Calculated properties

| formula | symmetry | case | method | remark | result |
|---|---|---|---|---|---|
| Cu adatom on Ni(2 ML)/Cu(111), pseudomorphic | - | - | transition-state theory on RPBE with PBEsol's prefactor | not checked against measurements; the added element's arrangement is assumed; only a scale, as the barrier is under 3 kT | single-path hopping rate in the most favorable direction at 25 °C 1.6e+11 s⁻¹; single-path hopping rate in the most favorable direction at 100 °C 2.7e+11 s⁻¹; single-path hopping rate in the most favorable direction at 250 °C 4.8e+11 s⁻¹; single-path hopping rate in the most favorable direction at 400 °C 6.7e+11 s⁻¹ |
| initially bare α-Al2O3(0001), after replacing 5.1 O per nm² by 2 F each | - | 1.37 nm² cell | r2SCAN+rVV10 | - | mean net atomic charge (Bader) before modification, surface Al that gains 1 added F neighbors 2.58 e; ⟨q_Bader⟩ after modification, surface Al coordinated by 1 added F 2.60 e; ⟨d(Al–O)⟩ of the intact back bonds before modification for surface Al bonded to 1 of the added F atoms 1.844 Å; final mean length of surviving Al–O back bonds at surface Al coordinated by 1 added F 1.857 Å |
| splitting of adsorbed CH3C(CH3)NH into adsorbed CH3C(CH3)N and one hydrogen adatom on the silicon-terminated (10-11) plane of hexagonal MoSi2 | - | - | rev-vdW-DF2 | this method missed its lab check | barrier height from the adsorbed reactant to the transition state 1.13 eV; transition-state energy relative to the gas-phase reactant -0.81 eV |
| gaseous Rh(PMe3)⁺ | - | triplet, cation of: (trimethylphosphine)rhodium | ωB97M-V//ωB97X-D3(BJ) | the singlet is spin-contaminated, so the true gap may differ much | singlet–triplet electronic energy gap (E_S − E_T) 0.16 eV |
| β-Si3N4(0001) surface terminated with 6.0 F and 6.0 NH per nm² | - | etch step (*N)SiF3 + *Si-F → *N-*Si + SiF4(g), where the two that stay were already bonded before the step (SiF4 leaving, with a neighbour's F; once the site has reacted with 2 HF), 1.50 nm² cell | rev-vdW-DF2//r2SCAN+rVV10 | r2SCAN+rVV10 missed its lab check on barriers; a higher saddle may lie on the way; the product is barely a minimum; the saddle covers only part of the step | reverse activation energy from the adsorbed products 0.04 eV |
| c-BAs | - | Ni_i, neutral | DFT-PBEsol | - | interatomic separation r(Ni-B) for the 4 B atoms closest to Ni 2.11 Å; radial force constant k_r between Ni and each of its 4 nearest B neighbours 4.0 eV/Å²; interatomic separation r(Ni-As) for the 6 As atoms closest to Ni 2.45 Å; radial force constant k_r between Ni and each of its 6 nearest As neighbours 2.8 eV/Å² |
| O interstitial in an amorphous In-Zn mixed oxide (In:Zn = 2:1 by moles of metal) | - | at a site where it rests at charge 0 as a peroxide ion, with O bonded to In at 2.11 Å, In at 2.23 Å, and O bonded to Zn at 1.97 Å, In at 2.20 Å | DD-PBE0 | a learned potential made the glass; not checked against measurements, and a related check on crystals missed; a single hole may be bound too weakly; one site in one model | E_c − ε(1−/0) 0.26 eV; E_c − ε(2−/1−) 1.03 eV; ε(1−/0) − E_v 2.36 eV; ε(2−/1−) − E_v 1.59 eV |
| porous OSG low-k dielectric (SiCOH) with Si:CH3 = 3:2 (represented by Si27C18O45H54) | - | reaction Si-O + NH3 → Si-NH2 + H-O of one molecule with one Si-O bond, at one 1.64 Å bond picked for a low transition state, with the attacked Si bonded to 3 O and 1 C, and the leaving O to 2 Si at an angle of 131° to the bond | PBE0-D3(BJ) on r2SCAN+rVV10 geometries | the glass is a bond-switching model | calculated Γ-point band gap of the cell before the molecule is introduced 7.77 eV; calculated cell bandgap at the Γ point with the molecule adjacent, prior to reaction 6.38 eV; calculated E_g(Γ) at the transition state 6.68 eV; calculated E_g (supercell, Γ, product state) 7.29 eV |
| the aqueous equilibrium [VO3(OH)]²⁻ ⇌ [VO4]³⁻ + H⁺ | - | - | r2SCAN-D4/SMD//B3LYP-D4 with 12 explicit outer waters | the same calculation in ωB97M-V/SMD missed its lab check; the method's mean absolute error on like measurements is 2.6 log units | pKa (25 °C) 11.1 |
| amorphous In-Ga oxide (In:Ga = 1:1) | - | Ga atom (neighbours O at 1.82, 1.84, 1.90 and 1.91 Å; nearest metal In at 3.17 Å; 2.36 Å from the defect) at interstitial H (charge +1; as a hydroxyl; nearest metals Ga at 2.4 Å, In at 2.7 Å, Ga at 3.0 Å, Ga at 3.0 Å and In at 3.1 Å) | DFT-r2SCAN | not checked against measurements; a learned potential made the glass; without the cell's charged background, about 0.2 eV higher per unit of positive charge; with the core hole its sign may differ | initial-state Ga 1s core-level binding energy shift relative to the Ga average in the defect-free film 0.54 eV; initial-state Ga 1s core-level shift (CLS) from the same atom's binding energy in the pristine structure 0.48 eV |
| gaseous AlH2Et | - | - | PBE0-D3(BJ) | - | μ 0.78 D; E_HOMO -7.54 eV; calculated HOMO-LUMO energy gap 6.20 eV; zero-point energy (ZPE) 202.0 kJ mol⁻¹; standard absolute molar entropy, 298 K 305 J/(mol K); harmonic ν̃ of the most intense IR band 1898 cm^-1 |
| W2N | I4_1/amd | Ti diffusing by the vacancy mechanism, on W's site, paired with a vacancy of W | RPBE on r2SCAN geometries | not checked against measurements; may be off by 1 eV or more, as the host rearranges round the W vacancy; the host's order may not be its lowest | vacancy–solute binding energy, positive for attraction 1.40 eV |
| La_Hf–V_O pair at the 180° (010) DW in polar o-phase Hf0.5Zr0.5O2 (Pca2_1) | - | with the tetragonal pattern reversed and the polar layers in register, which is locally Pbca, cations ordered in planes that alternate along c, charge +1, defect at (0, 0, 0) and (-0.25, -0.25, -0.25) of the non-polar parent's cell, 3-fold O site, one defect per 53 Å² of wall, wall moving with oxygen crossing the cation plane | r2SCAN on r2SCAN+rVV10 geometries | not checked against measurements | activation energy for motion of an equal area of pristine domain wall 0.774 eV |
| the reaction SiClI2* → SiClI* + I* on Si-terminated PtSi(011) (axes b < a < c) | - | - | RPBE//rev-vdW-DF2 | not checked against measurements; a bond is so stretched that an adsorbate may be little more than its pieces | energy change of the surface reaction, each species adsorbed on its own -0.33 eV |
| (100) facet of HfF4 | - | ligand transfer F* + TiCl4 → Cl* + TiFCl3, which hands Cl to a top Hf atom (originally bonded to 6 F), 1.52 nm² cell | RPBE//r2SCAN+rVV10 | not checked against measurements | reactant adsorption energy before reaction (negative means binding) 0.70 eV; energy of the separated products relative to the separated reactants 0.11 eV; ΔE_rxn (separated reactants → adsorbed products, before desorption) 0.93 eV; E_des of the gaseous product -0.82 eV |
| an isolated pair of neutral Be and Cl atoms | - | lowest electronic state found, relative to the separate atoms | scalar-relativistic r2SCAN | not checked against measurements | potential energy of interaction with the atoms 0.07 Å apart 8842.0 eV; potential energy of interaction with the atoms 0.1 Å apart 5259.9 eV; potential energy of interaction with the atoms 0.125 Å apart 3707.7 eV; potential energy of interaction with the atoms 0.15 Å apart 2751.6 eV; potential energy of interaction with the atoms 0.2 Å apart 1684.4 eV; potential energy of interaction with the atoms 0.25 Å apart 1118.0 eV |
| amorphous gallium zinc oxide with an atomic Ga:Zn ratio of 5:1 | - | Ga atom (bonded to 4 O; 2.30 Å from the defect) at interstitial H (charge -1; as a hydroxyl; nearest metals Ga at 2.3 Å, Zn at 2.4 Å, Ga at 2.5 Å, Ga at 2.6 Å and Ga at 2.7 Å) | LAK on r2SCAN geometries | such values missed their lab check; a learned potential made the glass; metals trap two of the electrons, and in HSE06 such forms are almost never as stable as charge +1; includes a lasting rearrangement of the glass | gallium-71 quadrupolar coupling C_Q 14.9 MHz |
| Ti2N | P4_2/mnm | Co_Ti | RPBE on r2SCAN geometries | not checked against measurements | heat of solution of cobalt (references: bulk Co and bulk Ti) 2.32 eV |
| α-cristobalite SiO2(101) with 4.9 single silanols per nm² | - | reaction O-SiH(NMe2)2* + O3 → O-SiH(NMe2)(NMeCH2-OOOH)* (oxidant's insertion; following O-H* + SiH(NMe2)3 → O-SiH(NMe2)2* + HNMe2; the grafted Si is bonded to one O of the surface), 1.63 nm² cell | rev-vdW-DF2//r2SCAN+rVV10 | not checked against measurements | energy of the product relative to the separated reactants -1.99 eV; ΔE_rxn from the separated reactants to the product, at the most favourable site found -2.27 eV |
| a-InGaZnO4 cooled at a rate of 270 × 10¹² K/s | - | O atom (bonded to 1 In, 1 Ga and 1 Zn; 2.75 Å from the defect) at interstitial H (charge -1; as H on metal; nearest metals Ga at 1.5 Å, Zn at 2.5 Å, In at 2.6 Å, Zn at 2.9 Å and In at 3.3 Å) | DFT-r2SCAN | not checked against measurements; a learned potential made the glass; usually not the lowest form at this charge; without the cell's charged background, about 0.2 eV higher per unit of positive charge; with the core hole its sign may differ | initial-state O 1s core-level binding energy shift relative to the O average in the defect-free film -0.24 eV; initial-state O 1s core-level shift (CLS) from the same atom's binding energy in the pristine structure 0.10 eV |
| amorphous 2:1:1 indium-gallium-zinc oxide | - | In atom (bonded to 6 O; 3.66 Å from the defect) at interstitial H (charge +1; as a hydroxyl; nearest metals Zn at 2.4 Å, Ga at 2.5 Å, In at 2.7 Å, Zn at 2.8 Å and Ga at 3.1 Å) | HSE06 on r2SCAN geometries | such values missed their lab check, which had only other elements; a learned potential made the glass | ¹¹⁵In quadrupolar coupling constant C_Q 215 MHz |
| RhSi thermal ALD with sequential RhH(PF3)4, SiCl4 and H2 pulses on Si-terminated RhSi(011) (MnP-type cell with b < a < c) | - | doses: 10 Pa for 2 s then 100 Pa for 10 s then 100 Pa for 10 s, with 5 s purges | a mean-field microkinetic model on rev-vdW-DF2 (worse than guessing on published processes) | this model missed its lab check; growth from the precursor alone may be false; no growth of RhSi, with solid RhP2 favoured; that may be false, as this functional puts deposition too far uphill | net areal density of Rh atoms added per cycle at 100 °C 0.00 atoms/nm²; net areal density of Si atoms added per cycle at 100 °C 0.00 atoms/nm² |
| the aqueous cleavage of the Si-O bond of SiF3-OSi(OH)3 (a cluster model of SiO2) by water (helped by H2SO4) | - | 3 further explicit waters, etchant at 1 mol/L, its parts already together, associative path | ωB97M-V/SMD//B3LYP-D4 | this method missed its lab check; the vibrations don't confirm a saddle | electronic energy change from the isolated reactants to the fourth TS (cleavage of the silicon–oxygen bond) -21.5 kJ mol⁻¹ |
| N at the coincidence interface of Mo(110) with N-terminated WC-type TaN(0001) | - | one solute atom per 1.05 nm², matched at 15:14 surface cells, rotated by 0.4°, TaN strained by 1.4% and -0.7% | RPBE | the same calculation in r2SCAN missed its lab check; an idealized interface, with no sites tried inside the TaN; the fracture surfaces are metastable | Rice-Wang change in work of separation per solute atom, solute on the TaN fracture surface (negative if embrittling) 1.91 eV |
| Ga2O3 in the amorphous state | - | O atom (bonded to 3 Ga; 3.21 Å from the defect) at interstitial H (charge -1; as a hydroxyl; nearest metals Ga at 2.4 Å, Ga at 2.5 Å, Ga at 2.5 Å, Ga at 2.6 Å and Ga at 2.9 Å) | DFT-r2SCAN | such values missed their lab check; a learned potential made the glass; metals trap two of the electrons, and in HSE06 such forms are almost never as stable as charge +1 | ¹⁷O quadrupolar coupling constant C_Q 5.04 MHz; quadrupole asymmetry parameter η 0.19 |
| NbSi2 | P6_222 | randomly distributed O interstitials, 3.2 per 100 lattice sites, atoms at rest, averaged over directions | PBEsol + Kubo-Greenwood | not checked against measurements | ρ_res 113 μΩ·cm; concentration-normalised residual resistivity of the defects 36 μΩ cm per % of sites |
| solid Ti(hmds)(C5H5)Cl2 | - | molecular crystal, space group P-1, 2 formula units per primitive cell | rev-vdW-DF2 | - | mean Ti-Cl bond length 2.283 Å; mean Ti-N bond length 1.895 Å; mean Ti-C bond length 2.393 Å; smallest intermolecular C–C separation 3.22 Å; min. intermol. Cl-H dist. 2.80 Å; smallest intermolecular H–H separation 2.23 Å |
| bare Ru(0001) | - | O atom (bonded to C, and to Ru of the surface; accepting an H bond from O) of intact adsorbed acetylacetone (enol), coverage 0.99 per nm² | PBEsol ΔSCF on r2SCAN+rVV10 geometries | its lab check passed, but had no case like this | O 1s binding energy (referenced to the Fermi level, calibrated to one measured line) 531.28 eV |
| bare GaAs (110) substrate | - | C atom (bonded to 3 H and Si; one of 3 alike) of intact adsorbed SiMe3(NMe2), coverage 0.74 per nm² | HSE06 ΔSCF on r2SCAN+rVV10 geometries | its lab check passed, but had no case like this | BE(C 1s) relative to E_vac of the surface prior to adsorption (single-line experimental calibration) 289.58 eV |
| InAs | F-43m | antiphase boundary on (110), after sliding sideways from the ideal structure, under 3% tensile strain along the plane's normal, counting the work against that constant stress | PBEsol on r2SCAN geometries | not checked against measurements | planar fault energy 351 mJ/m² |
| osbornite (TiN) | - | Fe_Ti | DFT-PBEsol | not checked against measurements | one third of the trace of the isotropic elastic dipole tensor, Tr(P)/3 (positive if the defect expands the lattice) -1.1 eV |
| monoclinic ZrO2 | P21/c | Cl on O's site, in its lowest form at each charge | DFT-r2SCAN | not checked against measurements | lowest principal elastic dipole moment at charge +1 and E_F = E_v (positive sign: defect expands the lattice) -3.7 eV; second-largest principal value of the elastic dipole tensor P_ij at q = +1 with the Fermi level at the valence band edge (positive sign for expansion) 4.5 eV; maximum eigenvalue of the elastic dipole tensor P_ij for q = +1 and E_F = E_VBM (positive = expansive) 21.1 eV |